Computed values

Formula	System	Functional	Remark	Quadrupole coupling C_Q of ¹¹⁵In [MHz]
a-InGaZnO4 (low density, 5.53 g/cc)	In atom (bonded to 5 O; 3.77 Å from the defect) at interstitial H (charge -1; as a hydroxyl; nearest metals Zn at 2.3 Å, In at 2.5 Å, In at 2.6 Å, In at 3.0 Å and Ga at 3.5 Å)	LAK on r²SCAN geometries	such values missed their lab check, which had only other elements; a learned potential made the glass; metals trap two of the electrons, and in HSE06 such forms are almost never as stable as charge +1; includes a lasting rearrangement of the glass	316